Calculated properties

crystal	space group	system	theory	remark	result
H interstitial near where HfO2 meets the (0001) face of GaN	-	1.1 Å into the amorphous HfO2 from interface 1, the Ga face, (0001), of GaN against HfO2, bonded to 1 O at charge +1, bonded to 1 Ga + 1 Hf at charge -1, Fermi level at the VBM of GaN, against H2 molecules	HISS	one site in one model; its depth differs with its charge; not checked against measurements	formation energy of the defect with charge q = -1 4.47 eV
bare Cu(100)	-	ordered monolayer of the thiol C11H22S (R-SH → RS* + ½ H2, R = undec-10-enyl), 3.94 molecules per nm², 1 per cell	rev-vdW-DF2	not checked against measurements	bare-substrate work function 4.82 eV
amorphous InGaZnO4 (cooled at 270 K/ps)	-	In atom (neighbours O at 2.11, 2.16, 2.21 and 2.23 Å; nearest metal Zn at 2.86 Å; 3.44 Å from the defect) with the most spin in its sphere at an O vacancy holding one H (charge 0; as H on metal; the missing O was bonded to 1 In and 2 Ga; nearest metals Ga at 1.7 Å, Ga at 1.7 Å, Zn at 2.9 Å, In at 3.4 Å and Zn at 3.5 Å)	LAK on r2SCAN geometries	not checked against measurements; a learned potential made the glass; the isotropic part lacks core polarization; this form is never the stable one in HSE06	Fermi contact term for ¹¹⁵In 3767 MHz; smallest-magnitude eigenvalue of the In-115 hyperfine matrix 3681 MHz; second-strongest principal hyperfine coupling to the indium-115 nucleus 3683 MHz; principal value of A(¹¹⁵In) with the largest magnitude 3938 MHz
bare (10-10)-oriented β-Si3N4 surface	-	C atom (in CH3; bonded to 3 H, and to Si of the surface; one of 2 alike) of reacted GaMe3 (split into CH3Ga (on N) and 2 × CH3 (on Si)), areal coverage of 0.76 per square nanometer	HSE06 ΔSCF on r2SCAN+rVV10 geometries	not checked against measurements; other products may be lower	C 1s XPS chemical shift vs. gas-phase Ga(CH3)3 (C bonded to 3 H and Ga) 0.67 eV
IrSi	Pnma	free-standing 0.86 nm diameter [001] nanowire, 26 atoms per repeat, as Ir13Si13, 300 K, current along the wire	PBEsol + non-self-consistent spin-orbit coupling on rescaled r2SCAN geometries	not checked against measurements	ballistic conductance 2.31 G₀; Sharvin conductance per unit area 0.307 ×10¹⁵ S/m²; ballistic conductance per unit area relative to bulk 0.982; (σ/τ)/(σ/τ)_bulk at equal constant τ 0.586
hafnium zirconate	Pc, #7	tungsten-vacancy pair (W_Hf–V_Zr), polar orthorhombic phase, Hf and Zr in alternate (001) planes, charge -3, spin 1/2, about C1 symmetry, nucleus: Zr with 7 O at 2.04 to 2.25 Å, 3.47 Å from the atom with the most spin	PBEsol on HSE06 geometries	-	atomic spin population (Voronoi partitioning) 0.007 electrons
Si0.5Ge0.5(100)-(2×1) with the dangling bond of every dimer atom saturated by one H	-	Ta atom (bonded to H and 5 Cl) of intact adsorbed TaCl5, areal coverage of 0.82 per square nanometer	r2SCAN on r2SCAN+rVV10 geometries	one random arrangement of the alloy; less sure, as electrons probably drifted into a level that the hole pulls down	q_Bader(Ta) with the core hole (hole charge included) 2.14 e; ΔN_Bader of the adsorbate (core-hole state minus ground state, overestimates charge transfer) 0.31
Re diffusion in bulk hcp Ru	-	-	r2SCAN meta-GGA	this method missed its lab check	migration barrier of the Re_Ru–V_Ru complex 2.46 eV
C2H5 adlayer on Al-terminated D0_23 ZrAl3(110)	-	surface cell area 1.47 nm²	rev-vdW-DF2	-	φ (coverage 4.8 nm⁻²) 4.31 eV; average QTAIM (Bader) charge per adsorbate at 4.8 nm⁻² -0.71 e; φ (coverage 5.4 nm⁻²) 4.42 eV; average QTAIM (Bader) charge per adsorbate at 5.4 nm⁻² -0.68 e; φ (coverage 6.1 nm⁻²) 4.17 eV; average QTAIM (Bader) charge per adsorbate at 6.1 nm⁻² -0.72 e
diffusion of the pair of substitutional Si and a vacancy on Al sites along the (101)[010] symmetric tilt grain boundary in θ-CuAl2	-	-	r2SCAN meta-GGA	not checked against measurements; a lower structure of the clean boundary exists	energy barrier to migration along [010] 0.85 eV; energy barrier to migration along [-101] 0.85 eV; lowest-direction migration energy relative to bulk 0.10 eV; migration barrier in the easiest direction minus the bulk's, plus the segregation energy -0.42 eV
layered hexagonal (held flat) GaN with Ca on 8.33% of the cation sites and Zr on 8.33% of the cation sites	-	clamped to the wurtzite phase's (0001) plane at -2% biaxial strain, one quasi-random Ga40Ca4Zr4N48 cell	r2SCAN+rVV10	not checked against measurements	total energy relative to the wurtzite-structure film 531.8 meV per formula unit
wurtzite GaN	P63mc	Ge on Ga's site next to a vacancy of Ga, net spin 3 μB at charge +1 and 2 μB at charge 0	r2SCAN meta-GGA	the spin is unsure; the carrier moves to other atoms on the way, and a lower barrier may exist; such barriers missed their lab check, and real ones can be far lower	electron capture barrier from Marcus theory (initial charge state +1) 1.87 eV
single zirconium adatom at an A-type step, with its square microfacet, on Re(0001)	-	-	r2SCAN+rVV10	-	closest Re contact distance at the base of the step 2.62 Å; q_Bader at the step foot 1.23 e; size of the Hirshfeld local spin moment at the step foot 0.00 μ_B
Ir(111) with no preadsorbed species	-	band of the antisymmetric C-H stretch of CH3 bonded to C (4 modes per cell) at the reacting site before the step ZnEt* → Zn* + Et* (earlier: ZnEt2 dissociates at its bond to Et), cell area 1.0 nm²	r2SCAN+rVV10	such values missed their lab check in r2SCAN+rVV10; noisy force constants	harmonic wavenumber of the lowest mode in the band 3006 cm-1; harmonic wavenumber of the highest mode in the band 3054 cm-1
B2H6 adsorbed on bare Al(111)	-	coverage 0.91 per nm², intact	r2SCAN+rVV10	this method missed its lab check	electronic adsorption energy ΔE_ads, exothermic negative -0.21 eV
In2O3 (amorphous)	-	In atom (bonded to 6 O at 2.12 to 2.53 Å), defect-free, melt-quenched sample 5	r2SCAN meta-GGA	such values missed their lab check, which had only other elements; a learned potential made the glass	indium-115 quadrupolar coupling C_Q -153 MHz; EFG tensor asymmetry 0.74
monoclinic hafnium(IV) oxide	-	magnesium-sulfur pair (Mg_Hf–S_O), charge +4, at a 3-fold site of O, C1 symmetry, local vibrational mode: the highest of 2	HSE06 at r2SCAN's lattice	its lab check passed, but had no case like this	harmonic vibrational wavenumber 1055 cm-1
two-step thermal ALD cycle Ni(dmap)2 → NH3 depositing Ni on Ni(111)	-	doses: 10 Pa for 2 s then 100 Pa for 10 s, with 5 s purges, dmap: 1-dimethylamino-2-propoxide	a mean-field microkinetic model on rev-vdW-DF2 (worse than guessing on published processes)	this model missed its lab check; may miss an oxide, with no Hubbard U; the model has no sink for the precursor's carbon, so any that stays limits growth; saturation is unsure, as dense layers rebuild the surface; self-limited growth, with solid Ni3N (which is unstable to its elements at 300 °C, and so stands for an impure film) favoured; the precursor alone deposits more if its residues can form a compound	net Ni growth per cycle at 200 °C 0.52 atoms/nm²
4H-SiC(0001) with one Si–OH bond at every outermost Si atom	-	band of the rock of CH3 bonded to N (the higher in wavenumber of 2 such; 3 modes per cell) at the reacting site after the step O-H* + Hf(NMe2)4 → O-Hf(NMe2)3* + HNMe2, cell area 1.0 nm²	r2SCAN+rVV10	an idealized termination; the product may have lower forms	harmonic wavenumber of the lowest mode in the band 1260 cm-1; harmonic wavenumber of the highest mode in the band 1273 cm-1
wurtzite ZnO	P63mc	interstitial S, in the lowest form on its migration path	DFT (PBEsol)	a rival form or path lies close; not checked against measurements	relaxation volume in charge state 0 17.2 Å^3
Ru-Al compound Ru2Al3	I4/mmm, #139	freestanding 0.65-nm-thick (110)-oriented thin film, thickness of 3 atomic planes	r2SCAN meta-GGA	this method missed its lab check on elements' work functions	work function 4.57 eV
alpha-aluminum(III) oxide	R-3c, #167	fluorine-nitrogen pair (F_O–N_O), charge +1, spin 1/2, about C1 symmetry, nucleus: Al with 5 O at 1.87 to 1.99 Å and 1 N at 1.93 Å, 1.93 Å from the atom with the most spin	DD-PBE0 on HSE06 geometries	-	²⁷Al C_Q -3.48 MHz; atomic spin population (Voronoi partitioning) 0.005 electrons
monoclinic zirconium(IV) oxide	P21/c, #14	lanthanum-lanthanum pair (La_Zr–La_Zr), charge -1, spin 1/2, about C1 symmetry, nucleus: Zr with 7 O at 2.05 to 2.27 Å, 2.18 Å from the atom with the most spin	HSE06 hybrid DFT	this charge is never the stable one; the isotropic part lacks core polarization	anisotropic component (A∥ − A_iso)/2 of the ⁹¹Zr hyperfine tensor 0.41 MHz
decomposition of surface-bound BH3 to surface-bound BH2 and H on Mo(110) with 2.7 coadsorbed N(CH3)2 per nm²	-	surface cell area 1.12 nm²	r2SCAN+rVV10//rev-vdW-DF2	the same calculation in rev-vdW-DF2 missed its lab check on clean surfaces' barriers	activation energy from the adsorbed reactant 0.28 eV; reverse reaction barrier with respect to separately adsorbed products 0.63 eV; transition-state destabilization relative to the clean surface, both energies referenced to the gas (positive = less stable) -0.16 eV